Computed values

## diamond cubic Si, point defect Pt_Si, charge state +1, 1 unpaired electron, free-carrier scattering neglected, defect concentration 1 × 10²⁰ cm⁻³
HSE06 (partly with r2SCAN force constants) + T-matrix and Boltzmann transport results
remark: the same calculation in r2SCAN missed its lab check on dopants that give free carriers; leaves out scattering by the defect's spin or reorientation; rough, as its electronic state depends on the k-points
mean phonon-defect scattering rate (1 THz): 7.7 ns⁻¹
mean phonon-defect scattering rate (1.5 THz): 610 ns⁻¹
mean phonon-defect scattering rate (2 THz): 300 ns⁻¹
mean phonon-defect scattering rate (3 THz): 290 ns⁻¹
mean phonon-defect scattering rate (4 THz): 140 ns⁻¹
mean phonon-defect scattering rate (6 THz): 130 ns⁻¹

## β-Ga2O3, point defect Sb_Ga, Ga_oct site, charge state +2, n_def = 1 × 10²⁰ cm⁻³, scattering by free carriers not included
PBEsol (partly with r2SCAN force constants) + T-matrix and Boltzmann transport results
remark: the same calculation in r2SCAN missed its lab check on dopants that give free carriers; the defect's scattering is probably a little low
mean phonon-defect scattering rate (1.5 THz): 1.1 ns⁻¹
mean phonon-defect scattering rate (2 THz): 5.8 ns⁻¹
mean phonon-defect scattering rate (3 THz): 31 ns⁻¹
mean phonon-defect scattering rate (4 THz): 54 ns⁻¹
mean phonon-defect scattering rate (6 THz): 55 ns⁻¹

## MgO (Fm-3m), point defect N_O, defects of charge -1 at 1 × 10²⁰ cm⁻³, no scattering by free electrons or holes
HSE06 (partly with r2SCAN force constants) + T-matrix and Boltzmann transport results
remark: the same calculation in r2SCAN missed its lab check on dopants that give free carriers; the defect's scattering is probably a little low
mean phonon-defect scattering rate (2 THz): 0.0051 ns⁻¹
mean phonon-defect scattering rate (3 THz): 0.10 ns⁻¹
mean phonon-defect scattering rate (4 THz): 0.62 ns⁻¹
mean phonon-defect scattering rate (6 THz): 6.2 ns⁻¹
mean phonon-defect scattering rate (8 THz): 34 ns⁻¹
mean phonon-defect scattering rate (12 THz): 67 ns⁻¹

## 3C-SiC, point defect Sr_C, defects of charge +4 at 1 × 10²⁰ cm⁻³, no scattering by free electrons or holes
r2SCAN + T-matrix and Boltzmann transport results
remark: this method missed its lab check on dopants that give free carriers; the defect's scattering is probably a little low; rough, as an atom is too loosely held to be harmonic
mean phonon-defect scattering rate (2 THz): 3.1 ns⁻¹
mean phonon-defect scattering rate (3 THz): 4.8 ns⁻¹
mean phonon-defect scattering rate (4 THz): 12 ns⁻¹
mean phonon-defect scattering rate (6 THz): 50 ns⁻¹
mean phonon-defect scattering rate (8 THz): 190 ns⁻¹
mean phonon-defect scattering rate (12 THz): 200 ns⁻¹

## bixbyite In2O3 (Ia-3), Li on In's site, C2-symmetric In site, charge -2, no free-carrier scattering, 1e20 defects/cm³
PBEsol (partly with r2SCAN force constants) + T-matrix and Boltzmann transport results
remark: the same calculation in r2SCAN missed its lab check on dopants that give free carriers; the defect's scattering is probably a little low; the change in the bonds probably reaches beyond the atoms calculated; rough, as an atom is too loosely held to be harmonic
mean phonon-defect scattering rate (0.5 THz): 0.097 ns⁻¹
mean phonon-defect scattering rate (1 THz): 1.4 ns⁻¹
mean phonon-defect scattering rate (1.5 THz): 7.2 ns⁻¹
mean phonon-defect scattering rate (2 THz): 23 ns⁻¹
mean phonon-defect scattering rate (3 THz): 56 ns⁻¹
mean phonon-defect scattering rate (4 THz): 81 ns⁻¹

## corundum (Al2O3), point defect In_Al, charge state 0, 1×10²⁰ defects per cm³
r2SCAN + T-matrix and Boltzmann transport results
remark: this method missed its lab check
mean phonon-defect scattering rate (2 THz): 1.3 ns⁻¹
mean phonon-defect scattering rate (3 THz): 13 ns⁻¹
mean phonon-defect scattering rate (4 THz): 200 ns⁻¹
mean phonon-defect scattering rate (6 THz): 130 ns⁻¹
mean phonon-defect scattering rate (8 THz): 93 ns⁻¹
mean phonon-defect scattering rate (12 THz): 110 ns⁻¹

## wurtzite InN (P63mc), Ge on In's site, charge +1, no free-carrier scattering, 1e20 defects/cm³
r2SCAN + T-matrix and Boltzmann transport results
remark: this method missed its lab check on dopants that give free carriers; the defect's scattering is probably a little low
mean phonon-defect scattering rate (0.5 THz): 0.012 ns⁻¹
mean phonon-defect scattering rate (1 THz): 0.19 ns⁻¹
mean phonon-defect scattering rate (1.5 THz): 1.0 ns⁻¹
mean phonon-defect scattering rate (2 THz): 3.5 ns⁻¹
mean phonon-defect scattering rate (3 THz): 30 ns⁻¹
mean phonon-defect scattering rate (4 THz): 54 ns⁻¹

## ZB InP, point defect Ni_i, charge state 0, 1×10²⁰ defects per cm³
PBEsol (partly with r2SCAN force constants) + T-matrix and Boltzmann transport results
remark: the same calculation in r2SCAN missed its lab check
mean phonon-defect scattering rate (0.5 THz): 0.048 ns⁻¹
mean phonon-defect scattering rate (1 THz): 3.0 ns⁻¹
mean phonon-defect scattering rate (1.5 THz): 73 ns⁻¹
mean phonon-defect scattering rate (2 THz): 62 ns⁻¹
mean phonon-defect scattering rate (3 THz): 62 ns⁻¹

## cubic diamond (C), point defect Se_C, defects of charge +2 at 1 × 10²⁰ cm⁻³, no scattering by free electrons or holes
PBEsol (partly with r2SCAN force constants) + T-matrix and Boltzmann transport results
remark: the same calculation in r2SCAN missed its lab check on dopants that give free carriers; from a small supercell, whose images affect the defect strongly
mean phonon-defect scattering rate (4 THz): 2.2 ns⁻¹
mean phonon-defect scattering rate (6 THz): 24 ns⁻¹
mean phonon-defect scattering rate (8 THz): 420 ns⁻¹
mean phonon-defect scattering rate (12 THz): 120 ns⁻¹
mean phonon-defect scattering rate (16 THz): 88 ns⁻¹
mean phonon-defect scattering rate (24 THz): 86 ns⁻¹

## diamond-cubic Ge (Fd-3m), point defect Y_Ge, charge state +1, off-center Y, free-carrier scattering neglected, defect concentration 1×10²⁰ cm⁻³
r2SCAN + T-matrix and Boltzmann transport results
remark: this method missed its lab check on dopants that give free carriers; rough, as an atom is too loosely held to be harmonic; sensitive to a small gap between the defect's levels
mean phonon-defect scattering rate (0.5 THz): 0.41 ns⁻¹
mean phonon-defect scattering rate (1 THz): 160 ns⁻¹
mean phonon-defect scattering rate (1.5 THz): 66 ns⁻¹
mean phonon-defect scattering rate (2 THz): 130 ns⁻¹
mean phonon-defect scattering rate (3 THz): 98 ns⁻¹
mean phonon-defect scattering rate (4 THz): 34 ns⁻¹

## zinc blende Ge0.5Si0.5 (F-43m), point defect Hf_Ge, ordered structure, neutral charge state, off-center Hf, defect concentration 1×10²⁰ cm⁻³
r2SCAN + T-matrix and Boltzmann transport results
remark: this method missed its lab check; the real, disordered material conducts heat much less well
mean phonon-defect scattering rate (0.5 THz): 0.088 ns⁻¹
mean phonon-defect scattering rate (1 THz): 3.3 ns⁻¹
mean phonon-defect scattering rate (1.5 THz): 33 ns⁻¹
mean phonon-defect scattering rate (2 THz): 160 ns⁻¹
mean phonon-defect scattering rate (3 THz): 120 ns⁻¹
mean phonon-defect scattering rate (4 THz): 86 ns⁻¹

## wurtzite GaN (P6_3mc), point defect Co_Ga, charge state -1, 3 unpaired electrons, free-carrier scattering neglected, defect concentration 1 × 10²⁰ cm⁻³
r2SCAN + T-matrix and Boltzmann transport results
remark: this method missed its lab check on dopants that give free carriers; the defect's scattering is probably a little low; leaves out scattering by the defect's spin or reorientation
mean phonon-defect scattering rate (1 THz): 0.024 ns⁻¹
mean phonon-defect scattering rate (1.5 THz): 0.12 ns⁻¹
mean phonon-defect scattering rate (2 THz): 0.37 ns⁻¹
mean phonon-defect scattering rate (3 THz): 1.9 ns⁻¹
mean phonon-defect scattering rate (4 THz): 8.6 ns⁻¹
mean phonon-defect scattering rate (6 THz): 19 ns⁻¹